DFT results

DFT-r2SCAN predicts that the (110) facet of InAl5 intermetallic (space group P4/mmm) (8.3 Å thin film) (remark: doubtful) has a density of states within about 0.2 eV of the Fermi level of 0.393 states/eV per atom.
N12 gives the (11-20) facet of yttrium copper arsenide (YCu2As2) (space group P-3m1) (6.0 Å thin film) a density of states within about 0.2 eV of the Fermi level of 0.663 states/eV per atom.
DFT-r2SCAN predicts that Hf3Ti2In intermetallic (space group Cmmm) has a density of states within about 0.2 eV of the Fermi level of 1.103 states/eV per atom.
DFT-r2SCAN gives PtSeTe (space group P-3m1) a density of states within about 0.2 eV of the Fermi level of 0.318 states/eV per atom.
DFT-HSE06 predicts that the (100) facet of Sr2Ga3 intermetallic (space group Fdd2) (7.8 Å thin film) has a density of states within about 0.2 eV of the Fermi level of 0.488 states/eV per atom.
DFT-PBEsol predicts that TaV5W4 (space group P4/mmm) has a density of states within about 0.2 eV of the Fermi level of 0.984 states/eV per atom.
DFT-r2SCAN gives Sc3CoZn2 intermetallic (space group P4/mmm) a density of states within about 0.2 eV of the Fermi level of 0.561 states/eV per atom, a spin polarisation near the Fermi level of 7.99 %, a shear modulus (Hill average) of 54.60 GPa, a Young's modulus (Hill average) of 135.3 GPa, an elastic constant C11 of 147.6 GPa and an elastic constant C12 of 49.95 GPa.
DFT-HSE06 predicts that the (110) surface of TiNb3 (space group Fm-3m) (9.2 Å film) has a density of states within about 0.2 eV of the Fermi level of 1.133 states/eV per atom.
DFT-r2SCAN gives a thin film exposing the (100) face of LaAu3Al3 intermetallic (≈9-Å-thick layer with the outermost Al substituted by Ga, indices in the ordered crystal's lattice basis) a density of states within about 0.2 eV of the Fermi level of 0.438 states/eV per atom.
DFT-r2SCAN gives the (010) facet of manganese boride (Mn2B) (space group Fddd) (7.1 Å thin film) (remark: doubtful: the cells may be in different spin or electronic states, so their differences needn't come from the stated change) a density of states within about 0.2 eV of the Fermi level of 0.921 states/eV per atom.
r2SCAN-L gives Au2Sn3 intermetallic (space group R-3c) a density of states within about 0.2 eV of the Fermi level of 0.443 states/eV per atom.
r2SCAN+rVV10 predicts that an isolated sheet of niobium cobalt telluride (NbCo2Te3) (space group P21/m) (2 layers thick) has a density of states within about 0.2 eV of the Fermi level of 0.351 states/eV per atom and a largest spin moment on one atom of 1.663 μB.
r2SCAN+SOC predicts that the (100) facet of strontium iridium germanide (SrIrGe3) (space group I4mm) (13.3 Å thin film) has a density of states within about 0.2 eV of the Fermi level of 0.431 states/eV per atom.
DFT-PBEsol gives the (001) C54 TiGe2 surface (space group Fddd) (6.5 Å thin film) a density of states within about 0.2 eV of the Fermi level of 1.051 states/eV per atom.
DFT-HSE06 predicts that the (010) facet of Cu7Zn2Ga2 intermetallic (space group Imm2) (16.2 Å thin film) has a density of states within about 0.2 eV of the Fermi level of 0.226 states/eV per atom.
DFT-HSE06 predicts that a thin film exposing the (100) face of WRh2Cu intermetallic (film thickness ca. 8 Å, Miller indices {110} referred to the underlying tetragonal lattice) has a density of states within about 0.2 eV of the Fermi level of 0.726 states/eV per atom.
BLYP predicts that the (100) facet of zirconium rhodium copper silicide (ZrRhCuSi2) (space group I-4m2) (7.5 Å thin film) has a density of states within about 0.2 eV of the Fermi level of 0.735 states/eV per atom.
HSE12s gives the (11-20) surface of ZrTiB4 (space group P6/mmm) (6.2 Å film) a density of states within about 0.2 eV of the Fermi level of 0.293 states/eV per atom.
DFT-PBEsol predicts that the (110) surface of Y3RuAu2 (space group P4/mmm) (9.8 Å film) has a density of states within about 0.2 eV of the Fermi level of 0.779 states/eV per atom.
DFT-HSE06 predicts that magnesium nickel silicide (MgNiSi) (space group P4/nmm) has a density of states within about 0.2 eV of the Fermi level of 0.391 states/eV per atom.
r2SCAN+rVV10 predicts that the (001) facet of Ru4Ni3 intermetallic (space group C2/m) (22.8 Å thin film) has a density of states within about 0.2 eV of the Fermi level of 1.079 states/eV per atom.
OFR2 predicts that lanthanum platinum germanide (LaPtGe3) (space group P2/m) (remark: doubtful) has a density of states within about 0.2 eV of the Fermi level of 0.339 states/eV per atom.
rev-vdW-DF2 predicts that the (100) surface of YRh2Zn2 (space group P4/mbm) (7.2 Å film) has a density of states within about 0.2 eV of the Fermi level of 0.506 states/eV per atom.
DFT-HSE06 predicts that the (101) facet of ruthenium iridium silicide (Ru2IrSi3) (space group P4/mmm) (11.2 Å thin film) has a density of states within about 0.2 eV of the Fermi level of 0.157 states/eV per atom.